Computed values

Cd$_2$PI (I$\bar{4}$2d) | r2SCAN | electronic part of the relative permittivity at the r²SCAN level: 6.27
LiH (P6$_3$/mmc) | r2SCAN | electronic part of the relative permittivity at the r²SCAN level: 3.25 [measured: LiH (NaCl type, Fm-3m): electronic permittivity 3.6 (infrared reflectivity oscillator fit)]
Be$_2$ZnO$_3$ (Imm2) | r2SCAN | electronic part of the relative permittivity at the r²SCAN level: 3.38
CaMg2WN4 (Pmn21) | r2SCAN | electronic part of the relative permittivity at the r²SCAN level: 4.64
BaB$_2$C$_2$ (I4/mcm) | r2SCAN | electronic part of the relative permittivity at the r²SCAN level: 13.05
CuScSi$_2$As$_4$ (I$\bar{4}$) | r2SCAN | electronic part of the relative permittivity at the r²SCAN level: 12.60
MoBa$_2$O$_5$ (Pna2$_1$) | r2SCAN | electronic part of the relative permittivity at the r²SCAN level: 4.29
GaInSe$_2$S (Cmc2$_1$) | r2SCAN | electronic part of the relative permittivity at the r²SCAN level: 7.23
ThSrAs$_2$ (R$\bar{3}$m) | r2SCAN | electronic part of the relative permittivity at the r²SCAN level: 11.26
Zr$_3$Y$_4$O$_{12}$ (P$\bar{1}$) | r2SCAN | electronic part of the relative permittivity at the r²SCAN level: 4.21
Ti$_2$Bi$_2$O$_7$ (Fd$\bar{3}$m) | r2SCAN | electronic part of the relative permittivity at the r²SCAN level: 7.42
Y$_2$Si$_2$O$_7$ (Fd$\bar{3}$m) | r2SCAN | electronic part of the relative permittivity at the r²SCAN level: 3.78
GaNaGeSe$_4$ (I$\bar{4}$) | r2SCAN | electronic part of the relative permittivity at the r²SCAN level: 5.69
NaPbSnSbO6 (R3) | r2SCAN | electronic part of the relative permittivity at the r²SCAN level: 4.69
Y$_2$NF$_3$ (P$\bar{4}$m2) | r2SCAN | electronic part of the relative permittivity at the r²SCAN level: 3.72
MgCdZn2Te4 (I-42m) | r2SCAN | electronic part of the relative permittivity at the r²SCAN level: 6.91